Calculated properties

| crystal | system | method | remark | IR intensity loss per cell (equivalent single line of the same peak height) [km/mol] |
|---|---|---|---|---|
| (101)-oriented alpha-cristobalite SiO2 with 4.9 Q3 Si-OH surface sites per nm² | loss peak (mostly the symmetric C-H stretch of CH3 bonded to Si) in the infrared difference spectrum (after less before, reacting groups only, field normal to the surface, 20 cm-1 line width) of the step O-SiMe3* + InMe3 → O-InMe2* + SiMe4 (earlier: SiMe3(NMe2) binds at O-H and loses NMe2 as HNMe2), A_cell = 1.6 nm² | r2SCAN+rVV10 | not checked against measurements; the product may have lower forms | 2.0 |